## α-Al₂BaGe₂, (1 0 1) slab
r2SCAN results
E_surf: 0.80 J/m²